Simulation summary

Be2MgAs2 (space group P-3m1, No. 164); r2SCAN meta-GGA; electrons per atom (filled shells, As 4s) 1.4; band centre from the valence band top (filled shells, As 4s) -11.43 eV; electrons per atom (filled shells, As 4p) 4.1; band centre from the valence band top (filled shells, As 4p) -3.48 eV
Ti2Gd2O5Te2 (space group I4/mmm, No. 139); r²SCAN+rVV10; electrons per atom (filled shells, O 2p) 4.9; band centre from the Fermi level (filled shells, O 2p) -5.27 eV; electrons per atom (filled shells, Te 5s) 1.7; band centre from the Fermi level (filled shells, Te 5s) -10.38 eV; electrons per atom (filled shells, Te 5p) 4.4; band centre from the Fermi level (filled shells, Te 5p) -1.80 eV
NaNpH2Cl8 (space group P-1); r²SCAN+rVV10; electrons per atom (filled shells, Np 6d) 2.4; electrons per atom (filled shells, Np 5f) 3.8; band centre from the valence band top (filled shells, Np 5f) -1.25 eV; electrons per atom (filled shells, H 1s) 0.4; band centre from the valence band top (filled shells, H 1s) -5.51 eV; electrons per atom (filled shells, Cl 3p) 5.3
LiAuI3 (space group P-1); r²SCAN+rVV10; electrons per atom (filled shells, Au 5d) 9.6; band centre from the valence band top (filled shells, Au 5d) -3.35 eV; electrons per atom (filled shells, I 5p) 5.3; band centre from the valence band top (filled shells, I 5p) -2.05 eV
Bi2MgTiO6 (bismuth magnesium titanate) (space group P21/c, No. 14); r2SCAN meta-GGA; electrons per atom (filled shells, Bi 6s) 1.8; band centre from the valence band top (filled shells, Bi 6s) -8.39 eV; electrons per atom (filled shells, Bi 6p) 1.3; band centre from the valence band top (filled shells, Bi 6p) -4.15 eV; electrons per atom (filled shells, Ti 3d) 1.9; band centre from the valence band top (filled shells, Ti 3d) -3.67 eV
Au8Zn3Ga2 (space group Cmmm); r2SCAN meta-GGA; electrons per atom (filled shells, Au 5d) 9.7; band centre from the Fermi level (filled shells, Au 5d) -4.74 eV; electrons per atom (filled shells, Zn 3d) 10; band centre from the Fermi level (filled shells, Zn 3d) -7.79 eV; electrons per atom (filled shells, Ga 4s) 1.4; band centre from the Fermi level (filled shells, Ga 4s) -7.10 eV
quadruple perovskite Fe4Cu3SrO12; r²SCAN+U; electrons per atom (filled shells, Cu 3d) 9.0; band centre from the Fermi level (filled shells, Cu 3d) -3.12 eV; electrons per atom (filled shells, Fe 3d) 5.6; band centre from the Fermi level (filled shells, Fe 3d) -6.05 eV; electrons per atom (filled shells, O 2p) 5.1; band centre from the Fermi level (filled shells, O 2p) -3.21 eV
C14H11CdClN4S (space group P-1, No. 2); r²SCAN+rVV10; electrons per atom (filled shells, Cd 4d) 10; band centre from the valence band top (filled shells, Cd 4d) -7.34 eV; electrons per atom (filled shells, C 2p) 2.6; band centre from the valence band top (filled shells, C 2p) -5.43 eV; electrons per atom (filled shells, N 2p) 3.4; band centre from the valence band top (filled shells, N 2p) -4.82 eV